antimony-doped InAs (F-43m) with a dopant concentration of 2.8×10²⁰ atoms/cm³ (1.56% of the arsenic replaced) (periodic dopant array, charge state q = 0, cell fixed to the undoped r2SCAN+rVV10 lattice, no SOC) was studied in LAK on r2SCAN geometries (remark: not checked against measurements), where its CB velocity ratio (doped/undoped, corrected for zone folding, at the EF expected for 1 e⁻ per dopant) equals 1, its fraction of spectral weight remaining in the unfolded conduction band at the one-electron-per-dopant filling level equals 99 %, its Sb-derived fraction of the conduction band (CB) at the nominal Fermi level for one electron per impurity equals 0.5 % and its projection of the pristine host conduction band onto the atom the dopant replaces, at the Fermi energy assuming one electron per dopant equals 0.6 %.
GaAlAs₂ in the P-4m2 structure with 6.25% substitution of Al by Zn (6.8×10²⁰ cm⁻³) (ordered alloy, periodic dopants in charge state q = 0, undoped lattice parameters from r2SCAN, w/o SOC) was studied in HSE06 on r2SCAN geometries (remark: not checked against measurements), where its folding-corrected band slope dE/dk at the Fermi surface relative to the undoped band's equals 1, its band-unfolding weight on the Fermi surface equals 93 %, its projection of the band onto Zn atoms at the Fermi surface equals 2.3 % and its replaced-atom character of the undoped band at the Fermi surface equals 0.5 %.
Within r2SCAN, R3m-structured InGaZnO₄ with 7.7×10²⁰ Sr atoms per cubic centimeter in place of 6.25% of its Zn atoms (crystal with separate Ga and Zn layers, neutral dopants in a periodic supercell, undoped r2SCAN lattice parameters, Cs site symmetry, without SOC) (remark: not checked against measurements) is found to have a CB velocity ratio (doped/undoped, corrected for zone folding, at the EF expected for 1 e⁻ per dopant) of 0.99, a fraction of spectral weight remaining in the unfolded conduction band at the one-electron-per-dopant filling level of 97 %, a Sr-derived fraction of the conduction band (CB) at the nominal Fermi level for one electron per impurity of 0.2 % and a projection of the pristine host conduction band onto the atom the dopant replaces, at the Fermi energy assuming one electron per dopant of 0.5 %.
F-43m BP with [S_P] = 2.7×10²¹ cm⁻³ (6.25% of P sites) (without spin-orbit coupling, periodic arrangement of neutral dopant atoms, undoped bulk r2SCAN cell dimensions) was studied in LAK on r2SCAN geometries (remark: not checked against measurements), where its folding-corrected band slope dE/dk at the Fermi surface relative to the undoped band's equals 0.97, its band-unfolding weight on the Fermi surface equals 92 %, its projection of the band onto S atoms at the Fermi surface equals 7.5 % and its replaced-atom character of the undoped band at the Fermi surface equals 4.0 %.
beryllium-doped AlSb (F-43m) with a dopant concentration of 2.7×10²⁰ atoms/cm³ (1.56% of the aluminum replaced) (periodic dopant array, charge state q = 0, cell fixed to the undoped r2SCAN+rVV10 lattice, no SOC) was studied in TASK on r2SCAN geometries (remark: not checked against measurements), where its folding-corrected band slope dE/dk at the Fermi surface relative to the undoped band's equals 0.99, its band-unfolding weight on the Fermi surface equals 97 %, its projection of the band onto Be atoms at the Fermi surface equals 0.5 % and its replaced-atom character of the undoped band at the Fermi surface equals 0.2 %.
Within LAK on r2SCAN+rVV10 geometries, 2H-WSe₂:S (P63/mmc, [S] = 3.2×10²⁰ cm⁻³, 1% of Se sites) (ordered uncharged dopants in a bulk layered crystal, r2SCAN+rVV10-optimized lattice of the undoped material, spin-orbit effects ignored) (remark: not checked against measurements) is found to have a CB velocity ratio (doped/undoped, corrected for zone folding, at the EF expected for 1 e⁻ per dopant) of 0.99, a fraction of spectral weight remaining in the unfolded conduction band at the one-electron-per-dopant filling level of 100 %, a S-derived fraction of the conduction band (CB) at the nominal Fermi level for one electron per impurity of 0.3 % and a projection of the pristine host conduction band onto the atom the dopant replaces, at the Fermi energy assuming one electron per dopant of 0.4 %.
germanium-doped GaP (F-43m) with a dopant concentration of 7.7×10²⁰ atoms/cm³ (3.12% of the phosphorus replaced) (without spin-orbit coupling, periodic arrangement of neutral dopant atoms, undoped bulk r2SCAN cell dimensions) was studied in r2SCAN (remark: not checked against measurements), where its folding-corrected band slope dE/dk at the Fermi surface relative to the undoped band's equals 0.99, its band-unfolding weight on the Fermi surface equals 74 %, its projection of the band onto Ge atoms at the Fermi surface equals 11 % and its replaced-atom character of the undoped band at the Fermi surface equals 2.3 %.
wurtzite CdS (P63mc) with Al on 2.78% of the Cd sites (5.5×10²⁰ cm⁻³) (periodic array of neutral dopants, at the undoped r2SCAN+rVV10 lattice, no spin-orbit coupling) was studied in LAK on r2SCAN geometries (remark: not checked against measurements), where its folding-corrected band slope dE/dk at the Fermi surface relative to the undoped band's equals 0.99, its band-unfolding weight on the Fermi surface equals 98 %, its projection of the band onto Al atoms at the Fermi surface equals 1.0 % and its replaced-atom character of the undoped band at the Fermi surface equals 1.3 %.
Within TASK on r2SCAN+rVV10 geometries, 2H-WSe₂:O (P63/mmc, [O] = 6.7×10²⁰ cm⁻³, 2.08% of Se sites) (ordered uncharged dopants in a bulk layered crystal, r2SCAN+rVV10-optimized lattice of the undoped material, spin-orbit effects ignored) (remark: not checked against measurements) is found to have a CB velocity ratio (doped/undoped, corrected for zone folding, at the EF expected for 1 e⁻ per dopant) of 0.97, a fraction of spectral weight remaining in the unfolded conduction band at the one-electron-per-dopant filling level of 89 %, an O-derived fraction of the conduction band (CB) at the nominal Fermi level for one electron per impurity of 0.2 % and a projection of the pristine host conduction band onto the atom the dopant replaces, at the Fermi energy assuming one electron per dopant of 0.5 %.
beryllium-doped InSb (F-43m) with a dopant concentration of 4.5×10²⁰ atoms/cm³ (3.12% of the indium replaced) (periodic dopant array, charge state q = 0, cell fixed to the undoped r2SCAN+rVV10 lattice, no SOC) was studied in r2SCAN (remark: not checked against measurements), where its folding-corrected band slope dE/dk at the Fermi surface relative to the undoped band's equals 0.98, its band-unfolding weight on the Fermi surface equals 98 %, its projection of the band onto Be atoms at the Fermi surface equals 0.4 % and its replaced-atom character of the undoped band at the Fermi surface equals 0.7 %.
Zn2SnO4 (P4122) with Ga on 6.25% of the Zn sites (1.5×10²¹ cm⁻³) (periodic array of neutral dopants, site beside 6 O, at the undoped r2SCAN lattice, site symmetry 2, no spin-orbit coupling) was studied in HSE06 on r2SCAN geometries (remark: not checked against measurements; another form is close in energy, and other methods may prefer it), where its folding-corrected band slope dE/dk at the Fermi surface relative to the undoped band's equals 1.03, its band-unfolding weight on the Fermi surface equals 99 %, its projection of the band onto Ga atoms at the Fermi surface equals 1.7 % and its replaced-atom character of the undoped band at the Fermi surface equals 1.1 %.
Within r2SCAN, rutile GeO₂:Ti (P42/mnm) with Ti_Ge on 4.17% of Ge sites, 1.5×10²¹ cm⁻³ (without spin-orbit coupling, periodic arrangement of neutral dopant atoms, undoped bulk r2SCAN cell dimensions) (remark: not checked against measurements) is found to have a CB velocity ratio (doped/undoped, corrected for zone folding, at the EF expected for 1 e⁻ per dopant) of 0.95, a fraction of spectral weight remaining in the unfolded conduction band at the one-electron-per-dopant filling level of 94 %, a Ti-derived fraction of the conduction band (CB) at the nominal Fermi level for one electron per impurity of 1.2 % and a projection of the pristine host conduction band onto the atom the dopant replaces, at the Fermi energy assuming one electron per dopant of 2.3 %.
Within TASK on r2SCAN geometries, MgZnO2 (Pmc21) with Sb on 3.12% of the Zn sites (6.6×10²⁰ cm⁻³) (ordered alloy, periodic array of neutral dopants, at the undoped r2SCAN lattice, site symmetry m, no spin-orbit coupling) (remark: not checked against measurements; another form is close in energy, and other methods may prefer it) is found to have a folding-corrected band slope dE/dk at the Fermi surface relative to the undoped band's of 0.83, a band-unfolding weight on the Fermi surface of 80 %, a projection of the band onto Sb atoms at the Fermi surface of 9.2 % and a replaced-atom character of the undoped band at the Fermi surface of 1.1 %.
Ge-doped α-Ga₂O₃ (space group R-3c), 1.56% Ge on the Ga sublattice, 6.5×10²⁰ cm⁻³ (without spin-orbit coupling, periodic arrangement of neutral dopant atoms, undoped bulk r2SCAN cell dimensions) was studied in LAK on r2SCAN geometries (remark: not checked against measurements), where its folding-corrected band slope dE/dk at the Fermi surface relative to the undoped band's equals 1, its band-unfolding weight on the Fermi surface equals 98 %, its projection of the band onto Ge atoms at the Fermi surface equals 2.6 % and its replaced-atom character of the undoped band at the Fermi surface equals 0.9 %.
Pb-doped 4H-SiC (P6₃mc, 1.56% of C sites substituted, 7.6×10²⁰ cm⁻³) (neutral dopant in a periodic supercell, hexagonal site with 4 Si neighbors, undoped r2SCAN lattice parameters, 3m site symmetry, without SOC) was studied in HSE06 on r2SCAN geometries (remark: not checked against measurements; another form is close in energy, and other methods may prefer it), where its CB velocity ratio (doped/undoped, corrected for zone folding, at the EF expected for 1 e⁻ per dopant) equals 0.97, its fraction of spectral weight remaining in the unfolded conduction band at the one-electron-per-dopant filling level equals 95 %, its Pb-derived fraction of the conduction band (CB) at the nominal Fermi level for one electron per impurity equals 2.9 % and its projection of the pristine host conduction band onto the atom the dopant replaces, at the Fermi energy assuming one electron per dopant equals 0.3 %.
Within LAK on r2SCAN geometries, BP (F-43m) with C on 3.12% of the B sites (1.3×10²¹ cm⁻³) (periodic array of neutral dopants, at the undoped r2SCAN lattice, no spin-orbit coupling) (remark: not checked against measurements; the mass is rough, as the band is strongly mixed) is found to have a folding-corrected band slope dE/dk at the Fermi surface relative to the undoped band's of 0.95.